First-principles data

Formula	Space group	System	Method	Remark	Result	experimental value
AuCu3-type LaPb₃	-	-	DFT (PBEsol)	without LO-TO splitting	highest zone-center phonon 120 cm-1	-
Zr3GeO8	Pmmm	-	DFT (PBEsol)	-	hole mass (harmonic mean over directions) 1.940 m_e	-
LiI	P6₃mc	-2.25% biaxial strain in the (0001) plane, other dimensions held	PBE+D3	-	electron effective mass 0.34 m_e	-
ZnF₂	Fm3̄m	at 2.5 GPa	GW (G0W0 from PBEsol)	-	calculated band gap 6.54 eV	ZnF2 (P42/mnm) at ambient pressure: band gap = 7.0 eV
SrRuO₃	I4/mcm	-	DFT (PBEsol)	-	density of states within about 0.2 eV of the Fermi level 0.535 states/eV per atom; spin polarisation near the Fermi level -20.09 %; largest spin moment on one atom 0.862 μB	SrRuO3 (perovskite, Pnma): ordered moment = 1.4 μB (for Ru, neutron diffraction)
SiSe₂	C2	-	DFT (PBEsol)	-	lattice constant a 8.701 Å; lattice constant b 10.07 Å; lattice constant c 8.534 Å; density 3.358 g/cm³; mean distance to the nearest neighbour 2.293 Å; β of the conventional cell 100.3 °	SiSe2 (Ibam): density = 3.65 g/cm³
MgSb₂	P2₁/m	-	DFT (PBEsol)	-	volume 25.9 Å³/atom	-
GaAl2AsSb2	P3m1	-	AM05	-	volume 27.1 Å³/atom	-
Cs₄ZnHgCl₈	Pm	-	DFT (PBEsol)	-	electron effective mass 0.78 m_e	-
PtRuNi₂Si₄	Pm	-	DFT-LDA	-	density of states within about 0.2 eV of the Fermi level 0.286 states/eV per atom	-
Sr₂CuBiO₆	Fm3̄m	-	SCAN	doubtful: it includes the strain energy of another functional's geometry	formation energy -1.77 eV/atom	-
CsCl-type LiPd	Pm-3m	-	DFT (PBEsol)	doubtful; without LO-TO splitting	highest zone-center phonon 396 cm-1	-
PbCl₂	-	two-dimensional crystal, +1.5% biaxial strain in its plane	WC	-	energy relative to the unstrained cell 1.579 meV/atom; mean in-plane stress, positive in tension 0.315 N/m	-
LiNbS₃	R3c	-3% biaxial strain in the (0001) plane	DFT (PBE)	-	hole mass (harmonic mean over directions) 0.644 m_e; energy relative to the unstrained cell 10.06 meV/atom; mean in-plane stress, positive in tension -2.819 GPa	-
Cr₂PAs	P6̄m2	-	revPBE	-	magnetic moment 1.12 μB/atom	-
In4GaAlSb6	P3m1	-	DFT (PBEsol)	-	volume 32.7 Å³/atom	-